r2SCAN gives Mn2Pt3Cu3 in Pmmm a modulus of elasticity in shear of 73.7 GPa, a Young's modulus (Y) of 195 GPa, a Poisson's ratio σ of 0.32, a theoretical density of 13.4 g/cm3, a bulk modulus of 180 GPa and an A^U of 0.77.
r2SCAN+rVV10 predicts that Ag2CuTaTe4 in P-42m has a modulus of elasticity in shear of 14.1 GPa, a Young's modulus (Y) of 36.1 GPa, a Poisson's ratio σ of 0.28, a theoretical density of 6.79 g/cm3, a bulk modulus of 26.9 GPa and an A^U of 0.30.
r2SCAN gives La2Rh5Cu5 in Pmmm a modulus of elasticity in shear of 59.9 GPa, a Young's modulus (Y) of 159 GPa, a Poisson's ratio σ of 0.33, a theoretical density of 9.45 g/cm3, a bulk modulus of 151 GPa and an A^U of 0.17.
r2SCAN predicts that Y5Ag4Au in P4/mmm has a modulus of elasticity in shear of 31.1 GPa, a Young's modulus (Y) of 82.2 GPa, a Poisson's ratio σ of 0.32, a theoretical density of 7.53 g/cm3, a bulk modulus of 76.3 GPa and an A^U of 0.07.
r2SCAN gives Er2NiSn6 in Cmmm a modulus of elasticity in shear of 45.0 GPa, a Young's modulus (Y) of 111 GPa, a Poisson's ratio σ of 0.24, a theoretical density of 8.60 g/cm3, a bulk modulus of 70.4 GPa and an A^U of 0.21.
r2SCAN+rVV10 predicts that Ba2PtGe in R3m has a modulus of elasticity in shear of 6.6 GPa, a Young's modulus (Y) of 17.8 GPa, a Poisson's ratio σ of 0.35, a theoretical density of 5.90 g/cm3, a bulk modulus of 16.3 GPa and an A^U of 11.
r2SCAN+rVV10 predicts that 1T-IrTe2 has a modulus of elasticity in shear of 26.5 GPa, a Young's modulus (Y) of 69.8 GPa, a Poisson's ratio σ of 0.32, a theoretical density of 10.2 g/cm3, a bulk modulus of 57.3 GPa and an A^U of 1.1. As measured, it has a density of 10.3 g/cm³ (X-ray density) and a bulk modulus of 126 GPa.
r2SCAN predicts that LaY3Pd4 in Pm has a modulus of elasticity in shear of 24.9 GPa, a Young's modulus (Y) of 68.1 GPa, a Poisson's ratio σ of 0.37, a theoretical density of 7.49 g/cm3, a bulk modulus of 83.3 GPa and an A^U of 0.49.
r2SCAN+rVV10 predicts that RbZnP in P-6m2 has a modulus of elasticity in shear of 29.0 GPa, a Young's modulus (Y) of 70.7 GPa, a Poisson's ratio σ of 0.22, a theoretical density of 3.93 g/cm3, a bulk modulus of 39.3 GPa and an A^U of 1.1.
r2SCAN predicts that monoclinic Li2ZrO3 has a modulus of elasticity in shear of 59.0 GPa, a Young's modulus (Y) of 150 GPa, a Poisson's ratio σ of 0.27, a theoretical density of 4.19 g/cm3, a bulk modulus of 95.3 GPa and an A^U of 2.4. In the lab, it shows a density of 4.15 g/cm³.
r2SCAN predicts that Y6P5Se in C2/m has a modulus of elasticity in shear of 64.2 GPa, a Young's modulus (Y) of 156 GPa, a Poisson's ratio σ of 0.21, a theoretical density of 4.60 g/cm3, a bulk modulus of 90.0 GPa and an A^U of 0.41.
r2SCAN predicts that Ag2CuZnF6 in P21/c has a modulus of elasticity in shear of 22.7 GPa, a Young's modulus (Y) of 62.3 GPa, a Poisson's ratio σ of 0.37, a theoretical density of 6.12 g/cm3, a bulk modulus of 79.5 GPa and an A^U of 0.30.
r2SCAN gives Nb2Fe3Co in R-3m a modulus of elasticity in shear of 91.0 GPa, a Young's modulus (Y) of 233 GPa, a Poisson's ratio σ of 0.28, a theoretical density of 8.38 g/cm3, a bulk modulus of 177 GPa and an A^U of 0.07.
r2SCAN+rVV10 gives Ce(H2PO2)3·H2O in P-1 a modulus of elasticity in shear of 10.5 GPa, a Young's modulus (Y) of 27.8 GPa, a Poisson's ratio σ of 0.33, a theoretical density of 2.74 g/cm3, a bulk modulus of 25.8 GPa and an A^U of 3.3.
r2SCAN predicts that ScRh2Al in Fm-3m has a modulus of elasticity in shear of 95.8 GPa, a Young's modulus (Y) of 244 GPa, a Poisson's ratio σ of 0.27, a theoretical density of 7.80 g/cm3, a bulk modulus of 180 GPa and an A^U of 0.05.
r2SCAN gives TaAgAu2 in P4/mmm a modulus of elasticity in shear of 45.8 GPa, a Young's modulus (Y) of 125 GPa, a Poisson's ratio σ of 0.37, a theoretical density of 16.3 g/cm3, a bulk modulus of 156 GPa and an A^U of 0.76.
r2SCAN+rVV10 predicts that C9H12Cl2N4 in P-1 has a modulus of elasticity in shear of 4.7 GPa, a Young's modulus (Y) of 12.7 GPa, a Poisson's ratio σ of 0.35, a theoretical density of 1.55 g/cm3, a bulk modulus of 13.4 GPa and an A^U of 2.6.
r2SCAN gives Bi4Ta2O11 in P-1 a modulus of elasticity in shear of 48.3 GPa, a Young's modulus (Y) of 122 GPa, a Poisson's ratio σ of 0.27, a theoretical density of 9.22 g/cm3, a bulk modulus of 78.6 GPa and an A^U of 1.4. Experimentally, Bi4Ta2O11 (phase not stated) has a density of 9.306 g/cm³ (from XRD lattice parameters).
r2SCAN gives YRh4Ga3 in R-3m a modulus of elasticity in shear of 55.2 GPa, a Young's modulus (Y) of 148 GPa, a Poisson's ratio σ of 0.34, a theoretical density of 9.77 g/cm3, a bulk modulus of 151 GPa and an A^U of 0.41.
r2SCAN gives Ta2S in Pbcm a modulus of elasticity in shear of 78.2 GPa, a Young's modulus (Y) of 202 GPa, a Poisson's ratio σ of 0.29, a theoretical density of 12.4 g/cm3, a bulk modulus of 158 GPa and an A^U of 0.30.
r2SCAN predicts that Mn2FeIr in I-4m2 has a modulus of elasticity in shear of 83.0 GPa, a Young's modulus (Y) of 212 GPa, a Poisson's ratio σ of 0.28, a theoretical density of 11 g/cm3, a bulk modulus of 157 GPa and an A^U of 1.5.
r2SCAN predicts that ScIr3Al2 in P4/mmm has a modulus of elasticity in shear of 90.1 GPa, a Young's modulus (Y) of 238 GPa, a Poisson's ratio σ of 0.32, a theoretical density of 12.9 g/cm3, a bulk modulus of 221 GPa and an A^U of 1.9.
r2SCAN+U predicts that K2Co3(SO4)3(OH)2·2H2O in Cmc21 has a modulus of elasticity in shear of 24.9 GPa, a Young's modulus (Y) of 63.4 GPa, a Poisson's ratio σ of 0.28, a theoretical density of 3.09 g/cm3, a bulk modulus of 46.8 GPa and an A^U of 0.14.
r2SCAN gives MgCoIn in Pmmm a modulus of elasticity in shear of 46.8 GPa, a Young's modulus (Y) of 115 GPa, a Poisson's ratio σ of 0.23, a theoretical density of 5.73 g/cm3, a bulk modulus of 69.8 GPa and an A^U of 0.62.